{"compound": "hexagonal boron nitride", "system": "Va_N, at the measured lattice, charge 0, spin 1/2, about Cs symmetry, nucleus: B with 2 N at 1.44 Å, with the most spin", "method": "HSE06", "e²qQ/h for ¹¹B [MHz]": 3.26, "asymmetry parameter η": 0.68, "local spin population from Voronoi analysis [electrons]": 0.368, "atomic s spin population ρs (PAW sphere) [electrons]": 0.056, "l = 1 component of the spin population in the atom's PAW sphere [electrons]": 0.148}